zinc-blende CdTe (F-43m), face: (2 1 0); r²SCAN+rVV10; contribution of {210} to the surface area of the equilibrium crystal shape (ECS): 0.0 %